{"compound": "ZrNiSb", "space_group": "Pnma", "system": "cell setting with b < a < c", "method": "r²SCAN", "lattice constant a [Å]": 6.761, "lattice constant b [Å]": 4.150, "lattice constant c [Å]": 7.614}
{"compound": "ZrO2 in the polar orthorhombic Pca2_1 structure with Ge replacing 6.25% of the cations, the dopants filling adjacent (001) cation planes of the polar phase in turn", "system": "Zr30Ge2O64 simulation cell under stress-free conditions, homogeneous 180° switching with the roles of the ferroelectric and spacer layers reversed", "method": "r²SCAN+rVV10", "mean travel of the anions relative to the cations [Å]": 0.475, "effective charge of an anion over its travel [e]": -1.94}
{"compound": "loss of one CH3CH(CH2)CH3 ligand from Al(CH3CH(CH2)CH3)3Cl* to form Al(CH3CH(CH2)CH3)2Cl* + CH3CH(CH2)CH3* on the Al-terminated Al3Ti(110) facet", "method": "optB88-vdW//rev-vdW-DF2", "remark": "the same calculation in rev-vdW-DF2 missed its lab check; no saddle, as the path falls straight to the products", "energy of the proposed path's top above the adsorbed reactant [eV]": 0.30}
{"compound": "cleavage of a bond to H in SiHOCH(CH2N(CH3)2)(CH3)* forming SiOCH(CH2N(CH3)2)(CH3)* and H* on NiSi(111) terminated by a mixed Ni/Si layer", "method": "rev-vdW-DF2", "remark": "the saddle has no imaginary mode on a rigid slab", "Si-H distance in the transition state (breaking bond) [Å]": 1.69, "net Bader charge on the adsorbate in the transition state [e]": -0.23, "zero-point correction to the forward barrier [eV]": -0.05}